DFT results

Calculations on SnBe4SrO7 [P63mc, #186] (compare: mixture) with BEEF-vdW against the same mixture relaxed again yield an energy in BEEF-vdW above the mixture of its competing phases of -28 meV per atom.